First-principles data

PET-OMAD-S (machine-learned potential) gives Y6AsPSe4 (C2/m) a transverse elastic wave velocity in the polycrystal of 2.612 km s⁻¹ and a Debye temperature (elastic) of 306.1 K.

WC predicts that Mg₃Ga (Pm3̄m, cubic) has a frequency of the lowest Γ-point optical mode (negative values denote imaginary frequencies) of 139.0 1/cm.

DFT (r2SCAN) gives Au6SnSb (Fm-3m) an E_f of 0.1 eV per atom.

DFT-PBEsol predicts that NbCu2 (P6/mmm) has a frequency of the lowest Γ-point optical mode (negative values denote imaginary frequencies) of 109.7 1/cm, a phonon contribution to the c-axis resistivity at room temperature of 3.784 μΩ·cm, an electron-phonon coupling constant λ of 0.179 and an electron mean free path at room temperature of 14.90 nm.